formula; space group; case; method; remark; result
wurtzite-derived Zn₃MoN₄; -; point defect Vac_N⁰, 2a site (0, 0.83, 0.15), N-rich conditions; r²SCAN; -; formation energy E_f 2.82 eV
ordered Sn₀.₅Ge₀.₅O₂; Cmmm; point defect Vac_Sn; r2SCAN with HSE06 band edges; -; "number of unpaired electrons (q = +3) 1; number of unpaired electrons (q = +2) 0.00; number of unpaired electrons (q = +1) 1; number of unpaired electrons (q = 0) 0.00; number of unpaired electrons (q = -3) 1; number of unpaired electrons (q = -4) 0.00"
Mg₂CoIr₅B₂(110) surface; P4/mbm; terminated by 2 Co over MgIr₂; r²SCAN; -; vacuum work function 4.29 eV
LuY₃O₆; C2; point defect Mg_Lu, 4c position, (x, y, z) = (0.25, 0.28, 0.22); DD-RSH-CAM; further charges may be stable; "charge-state transition level (1+/1-) referenced to the VBM 2.20 eV; charge-state transition level (1+/1-) under the CBM 4.83 eV"
antifluorite Mg₂C; -; point defect Hᵢ; HSE06; further charges may be stable; "charge-state transition level (1+/1-) referenced to the VBM 1.36 eV; charge-state transition level (1+/1-) under the CBM 0.04 eV"
ordered Mg₀.₅Zn₀.₅Te; P-4m2; point defect Al_Mg, defect formation energy minimized over growth conditions; r2SCAN+rVV10 with HSE06 band edges; further charges may be stable; defect formation energy E^f for a mid-gap Fermi level 0.02 eV
Ba₄TiSb₄; P4₂/nmc; point defect Tiᵢ; r2SCAN+rVV10 with HSE06 band edges; -; "charge-state transition level (3+/2+) referenced to the VBM 0.02 eV; charge-state transition level (3+/2+) under the CBM 1.07 eV; charge-state transition level (2+/1+) referenced to the VBM 0.76 eV; charge-state transition level (2+/1+) under the CBM 0.33 eV; charge-state transition level (1+/0) referenced to the VBM 0.99 eV; charge-state transition level (1+/0) under the CBM 0.09 eV"
CaO₂; C2/c; point defect Cl_O; r2SCAN with HSE06 band edges; -; "ZPL (e⁻ capture at q = 0) 3.43 eV; reorganisation energy λ for electron capture by a centre of charge 0 1.80 eV; ⟨ħω⟩ (e⁻ capture, initial q = 0) 39 meV; lower limit on the Huang–Rhys factor for electron capture by a center of charge 0 46.4; classical ΔE_b for nonradiative electron capture at charge 0 0.36 eV; emission maximum assuming radiative electron capture by a center of charge 0 1.62 eV"